DFT results

Q: What does r²SCAN on HSE06 geometries give for a Pt–S defect pair (Pt(Si)–S(Si)) in diamond cubic silicon (#227) (charge -1, spin 1/2, about Cs symmetry, nucleus: Si with 4 Si at 2.36 to 2.37 Å, 5.96 Å from the atom with the most spin, mean of 2 alike) (remark: this charge is never the stable one; the isotropic part lacks core polarization)?
A: The isotropic part of the ²⁹Si hyperfine tensor is -33.5 MHz and the ²⁹Si anisotropic HFCC A_aniso (A∥ = A_iso + 2A_aniso) is -3.94 MHz.

Task: estimate the DD-PBE0 on HSE06 geometries result for a defect pair of substitutional Sc on the Si site and substitutional vanadium on the Si site in 4H-silicon carbide (#186) (4H polytype, charge +1, spin 1/2, on the quasi-cubic site of Si and the quasi-cubic site of Si, about C1 symmetry, nucleus: Si with 4 C at 1.86 to 1.88 Å, 1.86 Å from the atom with the most spin) (remark: the isotropic part lacks core polarization).
Answer: isotropic part of the ²⁹Si hyperfine tensor 25.7 MHz and ²⁹Si anisotropic HFCC A_aniso (A∥ = A_iso + 2A_aniso) -1.02 MHz